DFT results

orthorhombic Pd6Cu5P [Immm] by r²SCAN → electrons per atom (filled shells, Pd 4d) 9.4, band centre from the Fermi level (filled shells, Pd 4d) -3.21 eV, electrons per atom (filled shells, Cu 3d) 9.8, band centre from the Fermi level (filled shells, Cu 3d) -2.27 eV, electrons per atom (filled shells, P 3p) 3.4, band centre from the Fermi level (filled shells, P 3p) -5.60 eV